DFT results

ferroelectric LiNbO3 [R3c], Fe on Li's site by r2SCAN meta-GGA → local magnetic moment on the Fe atom in charge state +7, within its PAW sphere 2.47 μB, local magnetic moment on the Fe atom in charge state +4, within its PAW sphere 2.48 μB, local magnetic moment on the Fe atom in charge state +2, within its PAW sphere 4.10 μB, local magnetic moment on the Fe atom in charge state +1, within its PAW sphere 3.68 μB, local magnetic moment on the Fe atom in charge state 0, within its PAW sphere 3.43 μB, local magnetic moment on the Fe atom in charge state -1, within its PAW sphere 3.35 μB